FeKRbF₄ (No. 123)
functional: PBE+U
energy of formation: -2.85 eV/atom

Ru₂GdSiC (No. 63)
functional: PBE+U
energy of formation: -0.58 eV/atom

Ta₃Mn₃YGe₆ (No. 183)
functional: r²SCAN
remark: doubtful
energy of formation: -0.29 eV/atom

Ba2ScTaO6 (Amm2)
functional: GGA-PBE
energy of formation: -3.13 eV/atom

SnTlCd₂Ti₁₂ (No. 187)
functional: MACE-MPA-0 (machine-learned potential)
energy of formation: -0.06 eV/atom

Au₂Ge₂S₅ (No. 164)
functional: PET-OMat-S (machine-learned potential)
energy of formation: 0.05 eV/atom

Zr₃La₄O₁₂ (No. 148)
functional: GGA-PBE
energy of formation: -3.48 eV/atom

GaAuTe₂ (No. 123), P4/mmm atomic arrangement with 50% mixed pairs
functional: GGA-PBEsol
remark: doubtful: it includes the strain energy of another functional's geometry
energy of formation: -0.15 eV/atom

Ti₂WHfSi₄ (No. 6)
functional: r²SCAN
energy of formation: -0.58 eV/atom

Ga₃Au (No. 194)
functional: GGA-PBEsol
energy of formation: -0.05 eV/atom

ordered W₀.₅Mo₀.₅Se₂ (No. 164)
functional: DFT-LDA
remark: doubtful: it includes the strain energy of another functional's geometry
energy of formation: -0.66 eV/atom

La2LuTaO7 (Cmmm)
functional: GGA-PBE
remark: doubtful: it includes the strain energy of another functional's geometry
energy of formation: -3.25 eV/atom

ordered Hf₀.₅Ti₂.₅WC₄ (No. 12)
functional: GGA-PBE
energy of formation: -0.69 eV/atom

ordered ZrNCl₀.₅Br₀.₅, nanosheet
functional: PET-MAD-S 1.6 (machine-learned potential)
energy of formation: -2.07 eV/atom

NbP₂O₆ (No. 61)
functional: GGA-PBEsol
energy of formation: -1.89 eV/atom

LaScO3 (P3m1)
functional: GGA-PBE
energy of formation: -3.31 eV/atom